r²SCAN predicts that a complex of a C-for-O substitution and a H interstitial in m-hafnium oxide (charge +3, at a 3-fold site of O, C1 symmetry, local vibrational mode: the highest of 5, mainly a stretch of C-H) has a share of the mode's kinetic energy (on the defect's H) of 0.93 and a share of the mode's kinetic energy (on the defect's C) of 0.07.
r²SCAN gives a complex of an O-for-C substitution and a S-for-C substitution in 4H-silicon carbide (4H polytype, charge +2, C1 symmetry, local vibrational mode: the only one, in a phonon gap) a share of the mode's kinetic energy (on the defect's O) of 0.58, a share of the mode's kinetic energy (on a Si 1.75 Å from the defect's O) of 0.14, a share of the mode's kinetic energy (on a Si 1.76 Å from the defect's O) of 0.09 and an angle of the motion from the c axis (for the defect's O) of 37 degrees.
r²SCAN gives Mg on Si's site next to P on Si's site in alpha-quartz SiO2 (P3221) (charge -1, C1 symmetry, local vibrational mode: the highest of 2, mainly a stretch of O-P) (remark: may lie within the host's longitudinal optical band) a share of the mode's kinetic energy (on an O 1.47 Å from the defect's P) of 0.53, a share of the mode's kinetic energy (on the defect's P) of 0.36 and an angle of the motion from the c axis (for the defect's P) of 71 degrees.
r²SCAN predicts that a complex of a Ge-for-Ga substitution and a Li-for-Ga substitution in wurtzite gallium nitride (P6₃mc) (charge -1, Cs symmetry, local vibrational mode: the 8th highest of 8, in a phonon gap) has a share of the mode's kinetic energy (on the defect's Li) of 0.32, a share of the mode's kinetic energy (on an N 2.02 Å from the defect's Li) of 0.19, a share of the mode's kinetic energy (on an N 2.01 Å from the defect's Li, the higher in share of 2 such) of 0.08, a share of the mode's kinetic energy (on a nearby Ga) of 0.07, a share of the mode's kinetic energy (on an N 2.01 Å from the defect's Li, the lower in share of 2 such) of 0.05 and an angle of the motion from the c axis (for the defect's Li) of 24 degrees.
r²SCAN gives a substitutional O atom in diamond cubic silicon (Fd3̄m) (charge 0, C2v symmetry, local vibrational mode: the 2nd highest of 2, mostly of atoms other than the defect's O) a share of the mode's kinetic energy (on a Si 1.69 Å from the defect's O, the higher in share of 2 such) of 0.40, a share of the mode's kinetic energy (on a Si 1.69 Å from the defect's O, the lower in share of 2 such) of 0.40 and a share of the mode's kinetic energy (on the defect's O) of 0.09.
r²SCAN predicts that a Si self-interstitial in β-silicon nitride (charge +3, Cs symmetry, local vibrational mode: the highest of 2 found about its light atoms, mostly of atoms other than the defect's Si, in a phonon gap) (remark: further local modes may be missing; may lie within the host's longitudinal optical band) has a share of the mode's kinetic energy (on an N 1.94 Å from the defect's Si, the higher in share of 2 such) of 0.40, a share of the mode's kinetic energy (on an N 1.94 Å from the defect's Si, the lower in share of 2 such) of 0.18, a share of the mode's kinetic energy (on a Si 2.46 Å from the defect's Si) of 0.14 and a share of the mode's kinetic energy (on a nearby N) of 0.07.